Computed values

Task: estimate the r2SCAN result for an In atom (bonded to 6 O at 2.12 to 2.34 Å) in amorphous 3:1:1 indium-gallium-zinc oxide (defect-free, quenched sample 5) (remark: such values missed their lab check, which had only other elements; a learned potential made the glass).
Answer: QCC C_Q for In-115 -110 MHz and quadrupolar asymmetry 0.20

Task: estimate the LAK on r2SCAN geometries result for an In atom (bonded to 6 O; 3.68 Å from the defect) at an O vacancy with one H 2.8 Å away (charge -1; as H on metal; the missing O was bonded to 4 In; the metals nearest to the vacant site are In at 1.8 Å, In at 2.1 Å, In at 2.1 Å, In at 2.6 Å and In at 3.7 Å) in amorphous In2O3 (remark: such values missed their lab check, which had only other elements; a learned potential made the glass; it may ionize in a larger cell; metals trap two of the electrons, and in HSE06 such forms are almost never as stable as charge +1).
Answer: QCC C_Q for In-115 289 MHz

Q: What does LAK on r2SCAN geometries give for an In atom (with a share of the trapped electrons; neighbours O at 2.17, 2.22, 2.24, 2.31 and 2.31 Å; nearest metal Ga at 2.66 Å; 3.66 Å from the defect) at interstitial H (charge -1; as a hydroxyl; nearest metals Ga at 2.4 Å, Ga at 2.6 Å, Ga at 2.7 Å, Ga at 2.7 Å and Ga at 2.8 Å) in amorphous ternary oxide containing indium and gallium in a mole ratio of 1 to 5 (remark: such values missed their lab check, which had only other elements; a learned potential made the glass; metals trap two of the electrons, and in HSE06 such forms are almost never as stable as charge +1)?
A: The QCC C_Q for In-115 is -250 MHz and the quadrupolar asymmetry is 0.50.

Task: estimate the LAK on r2SCAN geometries result for an In atom (with a share of the trapped electrons; neighbours O at 2.11, 2.13 and 2.18 Å; nearest metal In at 2.88 Å; 3.01 Å from the defect) at interstitial H (charge -1; as a hydroxyl; nearest metals Ga at 2.6 Å, In at 2.7 Å, In at 2.8 Å, In at 3.0 Å and In at 3.4 Å) in amorphous 3:2:1 indium-gallium-zinc oxide (remark: such values missed their lab check, which had only other elements; a learned potential made the glass; it may ionize in a larger cell; metals trap two of the electrons, and in HSE06 such forms are almost never as stable as charge +1).
Answer: QCC C_Q for In-115 169 MHz and quadrupolar asymmetry 0.19

Q: What does r2SCAN give for an In atom (bonded to 5 O; to 6 O without the defect; 2.46 Å from the defect) at an O vacancy (charge 0; the missing O was bonded to 2 In and 1 Ga; nearest metals Ga at 1.6 Å, In at 1.8 Å, In at 2.5 Å, In at 3.3 Å and In at 3.5 Å) in amorphous 4:1:1 indium-gallium-zinc oxide (remark: such values missed their lab check, which had only other elements; a learned potential made the glass)?
A: The QCC C_Q for In-115 is 316 MHz and the quadrupolar asymmetry is 0.12.

Q: What does LAK on r2SCAN geometries give for an In atom (bonded to 6 O; 3.97 Å from the defect) at interstitial H (charge -1; as H on metal; nearest metals In at 1.8 Å, In at 2.3 Å, In at 2.5 Å, In at 3.1 Å and In at 3.1 Å) in amorphous ternary oxide containing indium and zinc in a mole ratio of 5 to 1 (remark: such values missed their lab check, which had only other elements; a learned potential made the glass; usually not the lowest form at this charge; includes a lasting rearrangement of the glass)?
A: The QCC C_Q for In-115 is 309 MHz.

Q: What does r2SCAN give for an In atom (bonded to 6 O; 3.64 Å from the defect) at an O vacancy (charge +2; the missing O was bonded to 1 In, 1 Ga and 1 Zn; nearest metals Ga at 1.8 Å, Zn at 2.1 Å, In at 2.4 Å, Zn at 3.3 Å and In at 3.4 Å) in amorphous In-Ga-Zn oxide (In:Ga:Zn = 5:1:3) (remark: such values missed their lab check, which had only other elements; a learned potential made the glass)?
A: The QCC C_Q for In-115 is -200 MHz and the quadrupolar asymmetry is 0.37.

Q: What does LAK on r2SCAN geometries give for an In atom (bonded to 6 O; 2.84 Å from the defect) at interstitial H (charge -1; as a hydroxyl; nearest metals Ga at 2.3 Å, Ga at 2.4 Å, In at 2.8 Å, In at 2.8 Å and Zn at 2.9 Å) in amorphous 1:1:2 indium-gallium-zinc oxide (remark: such values missed their lab check, which had only other elements; a learned potential made the glass; it may ionize in a larger cell; metals trap two of the electrons, and in HSE06 such forms are almost never as stable as charge +1; includes a lasting rearrangement of the glass)?
A: The QCC C_Q for In-115 is 312 MHz.

Task: estimate the HSE06 on r2SCAN geometries result for an In atom (bonded to 5 O; 3.60 Å from the defect) at an O vacancy holding one H (charge +1; as H on metal; the missing O was bonded to 3 Ga; nearest metals Ga at 1.7 Å, Ga at 1.9 Å, Ga at 2.2 Å, In at 3.2 Å and Ga at 3.7 Å) in amorphous ternary oxide containing indium and gallium in a mole ratio of 1 to 2 (remark: such values missed their lab check, which had only other elements; a learned potential made the glass; includes a lasting rearrangement of the glass).
Answer: QCC C_Q for In-115 323 MHz

Task: estimate the HSE06 on r2SCAN geometries result for an In atom (bonded to 5 O at 2.08 to 2.28 Å) in amorphous 1:3:6 indium-gallium-zinc oxide (defect-free, quenched sample 8) (remark: such values missed their lab check, which had only other elements; a learned potential made the glass).
Answer: QCC C_Q for In-115 106 MHz

Task: estimate the HSE06 on r2SCAN geometries result for an In atom (bonded to 5 O; 2.94 Å from the defect) at interstitial H (charge -1; as a hydroxyl; nearest metals Zn at 2.4 Å, Zn at 2.5 Å, Zn at 2.7 Å, Zn at 2.8 Å and Zn at 2.8 Å) in amorphous In-Zn oxide (In:Zn = 1:5) (remark: such values missed their lab check, which had only other elements; a learned potential made the glass; it may ionize in a larger cell; metals trap two of the electrons, and in HSE06 such forms are almost never as stable as charge +1; the sign means little, as η is near 1).
Answer: QCC C_Q for In-115 -250 MHz

Q: What does LAK on r2SCAN geometries give for an In atom (bonded to 5 O; 2.58 Å from the defect) at an O vacancy (charge +2; the missing O was bonded to 1 In, 1 Ga and 2 Zn; nearest metals Ga at 2.1 Å, Zn at 2.4 Å, In at 2.6 Å, Zn at 2.8 Å and In at 3.1 Å) in amorphous In-Ga-Zn oxide (In:Ga:Zn = 2:1:2) (remark: such values missed their lab check, which had only other elements; a learned potential made the glass; includes a lasting rearrangement of the glass)?
A: The QCC C_Q for In-115 is 181 MHz.

Q: What does HSE06 on r2SCAN geometries give for an In atom (bonded to 4 O; 3.55 Å from the defect) at an O vacancy holding two H (charge 0; as two H on metals; the missing O was bonded to 3 In and 1 Ga; nearest metals Ga at 2.1 Å, In at 2.2 Å, In at 2.2 Å, In at 2.3 Å and In at 3.6 Å) in amorphous ternary oxide containing indium and gallium in a mole ratio of 3 to 1 (remark: such values missed their lab check, which had only other elements; a learned potential made the glass)?
A: The QCC C_Q for In-115 is 227 MHz.

Task: estimate the r2SCAN result for an In atom (bonded to 6 O at 2.07 to 2.30 Å) in amorphous ternary oxide containing indium and gallium in a mole ratio of 2 to 1 (defect-free, quenched sample 6) (remark: such values missed their lab check, which had only other elements; a learned potential made the glass).
Answer: QCC C_Q for In-115 -237 MHz and quadrupolar asymmetry 0.81

Q: What does LAK on r2SCAN geometries give for an In atom (bonded to 5 O; to 6 O without the defect; 2.35 Å from the defect) at an O vacancy (charge +2; the missing O was bonded to 1 In, 2 Ga and 1 Zn; nearest metals Ga at 1.9 Å, Zn at 2.2 Å, In at 2.3 Å, Ga at 2.4 Å and Ga at 3.5 Å) in amorphous 1:4:1 indium-gallium-zinc oxide (remark: such values missed their lab check, which had only other elements; a learned potential made the glass; includes a lasting rearrangement of the glass)?
A: The QCC C_Q for In-115 is 91 MHz.

Task: estimate the HSE06 on r2SCAN geometries result for an In atom (bonded to 6 O at 2.12 to 2.29 Å) in amorphous In-Ga-Zn oxide (In:Ga:Zn = 2:1:3) (defect-free, quenched sample 4) (remark: such values missed their lab check, which had only other elements; a learned potential made the glass).
Answer: QCC C_Q for In-115 -152 MHz

Q: What does r2SCAN give for an In atom (bonded to 4 O and 1 H; to 5 O without the defect; 1.95 Å from the defect) at an O vacancy holding two H (charge +2; as one H on metal and a hydroxyl; the missing O was bonded to 2 In and 2 Zn; nearest metals Zn at 1.9 Å, In at 2.4 Å, Zn at 2.7 Å, In at 2.7 Å and Zn at 3.1 Å) in amorphous ternary oxide containing indium and zinc in a mole ratio of 1 to 2 (remark: such values missed their lab check, which had only other elements; a learned potential made the glass)?
A: The QCC C_Q for In-115 is 269 MHz and the quadrupolar asymmetry is 0.81.

Task: estimate the LAK on r2SCAN geometries result for an In atom (bonded to 5 O; 3.73 Å from the defect) at an O vacancy holding one H (charge +1; as H on metal; the missing O was bonded to 2 In, 1 Ga and 1 Zn; nearest metals Ga at 2.1 Å, In at 2.2 Å, Zn at 2.3 Å, In at 2.9 Å and Ga at 3.5 Å) in amorphous 2:3:1 indium-gallium-zinc oxide (remark: such values missed their lab check, which had only other elements; a learned potential made the glass).
Answer: QCC C_Q for In-115 -227 MHz

Q: What does HSE06 on r2SCAN geometries give for an In atom (bonded to 6 O; 3.49 Å from the defect) at interstitial H (charge -1; as a hydroxyl; nearest metals Ga at 2.5 Å, In at 2.7 Å, In at 2.9 Å, In at 2.9 Å and In at 2.9 Å) in amorphous 10:1:1 indium-gallium-zinc oxide (remark: such values missed their lab check, which had only other elements; a learned potential made the glass; metals trap two of the electrons, and in HSE06 such forms are almost never as stable as charge +1)?
A: The QCC C_Q for In-115 is 248 MHz.

Q: What does r2SCAN give for an In atom (bonded to 6 O; 3.85 Å from the defect) (the lower in coupling of 2 such) at an O vacancy holding two H (charge 0; as two H on metals; the missing O was bonded to 3 In; nearest metals In at 1.9 Å, In at 2.1 Å, In at 2.3 Å, In at 3.1 Å and Ga at 3.4 Å) in amorphous 2:1:1 indium-gallium-zinc oxide (remark: such values missed their lab check, which had only other elements; a learned potential made the glass)?
A: The QCC C_Q for In-115 is 123 MHz and the quadrupolar asymmetry is 0.58.

Q: What does LAK on r2SCAN geometries give for an In atom (neighbours O at 2.15, 2.19, 2.20 and 2.20 Å; H at 1.74 Å; nearest metal Zn at 3.08 Å; 1.74 Å from the defect) at an O vacancy with one H 3.7 Å away (charge -1; as H on metal; the missing O was bonded to 1 In and 2 Zn; the metals nearest to the vacant site are Zn at 1.7 Å, In at 1.8 Å, Zn at 1.8 Å, Zn at 3.0 Å and In at 3.4 Å) in amorphous In-Zn oxide (In:Zn = 2:1) (remark: such values missed their lab check, which had only other elements; a learned potential made the glass; it may ionize in a larger cell; metals trap two of the electrons, and in HSE06 such forms are almost never as stable as charge +1)?
A: The QCC C_Q for In-115 is -296 MHz and the quadrupolar asymmetry is 0.37.

Q: What does HSE06 on r2SCAN geometries give for an In atom (bonded to 5 O; 3.65 Å from the defect) at interstitial H (charge -1; as a hydroxyl; nearest metals In at 2.7 Å, Zn at 2.7 Å, Ga at 2.8 Å, Zn at 2.8 Å and Zn at 3.3 Å) in amorphous 5:1:6 indium-gallium-zinc oxide (remark: such values missed their lab check, which had only other elements; a learned potential made the glass; it may ionize in a larger cell; metals trap two of the electrons, and in HSE06 such forms are almost never as stable as charge +1)?
A: The QCC C_Q for In-115 is 299 MHz.

Task: estimate the r2SCAN result for an In atom (with a share of the trapped electrons; neighbours O at 2.07, 2.13 and 2.21 Å; nearest metal In at 2.84 Å; 1.78 Å from the defect) at an O vacancy with one H 4.2 Å away (charge -1; as H on metal; the missing O was bonded to 2 In and 1 Zn; the metals nearest to the vacant site are In at 1.6 Å, In at 1.8 Å, Zn at 2.2 Å, Zn at 2.6 Å and In at 3.4 Å) in low-density a-InGaZnO₄ model with ρ = 5.24 g·cm⁻³ (remark: such values missed their lab check, which had only other elements; a learned potential made the glass; metals trap two of the electrons, and in HSE06 such forms are almost never as stable as charge +1).
Answer: QCC C_Q for In-115 201 MHz and quadrupolar asymmetry 0.83

Q: What does LAK on r2SCAN geometries give for an In atom (bonded to 6 O; to 5 O without the defect; 2.68 Å from the defect) (the higher in coupling of 2 such) at interstitial H (charge -1; as a hydroxyl; nearest metals Zn at 2.6 Å, Zn at 2.6 Å, In at 2.7 Å, In at 2.7 Å and Zn at 3.0 Å) in amorphous ternary oxide containing indium and zinc in a mole ratio of 1 to 1 (remark: such values missed their lab check, which had only other elements; a learned potential made the glass; it may ionize in a larger cell; metals trap two of the electrons, and in HSE06 such forms are almost never as stable as charge +1; includes a lasting rearrangement of the glass)?
A: The QCC C_Q for In-115 is 285 MHz.